Al3Sc(111) on TaN(10−11) (ε-TaN structure) by r²SCAN+rVV10 (remark: this method failed its lab check) => W_sep 2.73 J m⁻², work of adhesion (capped at twice the metal surface energy) 2.73 J m⁻², contact angle 35 deg
tetragonal LaCuOS(001)/kesterite Cu2ZnGeTe4(001) interface by r²SCAN+rVV10 with HSE06 band edges => valence band offset (film relative to the substrate) -0.58 eV, conduction band offset (film relative to the substrate) 1.89 eV
Cd3Pd/a-HfO2 gate stack by DFT (r2SCAN) (remark: a learned potential made the glass) => electrode work function (WF) after interface cleavage 3.874 eV, unrelaxed work of adhesion 0.747 J m⁻²
a-Ge0.8B0.2O1.9/GaN by DFT (r2SCAN) (remark: a learned potential made the glass) => dielectric layer mass density 3.270 g/cm3, insulator ε_∞ 2.429